monoclinic hafnium oxide (space group #14), nearest-neighbor La_Hf–N_O pair, charge -1, spin 1/2, on the O site with 4 Hf at a mean 2.20 Å, about C1 symmetry, nucleus: Hf with 6 O at 2.04 to 2.29 Å and 1 N at 2.22 Å, 2.22 Å from the atom with the most spin | r2SCAN on HSE06 geometries (remark: this charge is never the stable one; the isotropic part lacks core polarization) | isotropic component of the ¹⁷⁷Hf hyperfine tensor: -13.3 MHz | ¹⁷⁷Hf anisotropic hyperfine parameter b (A∥ = a + 2b): 1.17 MHz